Cs₄LiPu₃O₁₂ in Fmm2, orthorhombic by r²SCAN => electron effective mass along a 1.4 m_0, electron effective mass along b 19 m_0
monoclinic BIT by r²SCAN => electron effective mass along the c axis 0.93 m_0, electron effective mass along b 1.1 m_0
Ca₅NbN₅ in Cm, monoclinic by r²SCAN => electron effective mass along a direction 14° from [10−1] 0.66 m_0, electron effective mass along b 0.71 m_0, electron effective mass along a direction 4° from [101] 0.85 m_0
CdGaSbO₅ in C2/c, monoclinic by r²SCAN => effective mass of electrons at an angle of 9° to the normal of the (100) plane 0.25 m_0, electron effective mass along b 0.26 m_0, effective mass of electrons at an angle of 9° to the crystallographic c axis 0.29 m_0
RaNH in I4mm, tetragonal by r²SCAN => effective mass of electrons in the (001) plane 0.27 m_0, electron effective mass along the c axis 0.25 m_0
Rb₃GdV₂O₈ in P-3m1, trigonal by r²SCAN => effective mass of electrons in the (001) plane 1.2 m_0, electron effective mass along the c axis 3.1 m_0
MnSb2Se4 in C2/m by r2SCAN+rVV10 => electron effective mass along b 0.19 m_0, electron effective mass along a direction 7° from [101] 0.49 m_0, electron effective mass along a direction 3° from [10−1] 1.0 m_0
Rb₂(N₃)Br in P4/mbm, tetragonal by r2SCAN+rVV10 => effective mass of electrons in the (001) plane 0.54 m_0, electron effective mass along the c axis 3.7 m_0
YWO4 in C2 by r2SCAN+U => electron mass 2° off the a-axis 1.2 m_0, electron effective mass along b 5.5 m_0, electron effective mass in a direction tilted 2 degrees from the perpendicular to the ab plane 15 m_0
Li₂SnCl₆ in P-31m, trigonal by r2SCAN+rVV10 => effective mass of electrons in the (001) plane 0.97 m_0, electron effective mass along the c axis 0.77 m_0
Au₂TlP in I-42d, tetragonal by r2SCAN+rVV10 => effective mass of electrons in the (001) plane 0.46 m_0, electron effective mass along the c axis 0.11 m_0
YVS3 in Pnma by r²SCAN => electron effective mass along a 2.0 m_0, electron effective mass along b 2.3 m_0, electron effective mass along the c axis 5.0 m_0